PET-MAD (on structures that it relaxed, not DFT) predicts that the TiTa3B4(001) surface [Amm2, no. 38] has an energy barrier for dissociating gaseous H2O on the surface from a machine learning force field (MLFF), with structures optimised by the same model of 0.00 eV and an energy barrier for H2O(ads) dissociation from a machine learning force field (MLFF), with structures optimised by the same model of 0.36 eV.